r²SCAN run on Ba3Pd2Ga2 in Immm, (100) surface, 10.9 Å film finished: electronic density of states near the Fermi level (within about 0.2 eV) = 0.649 states/eV per atom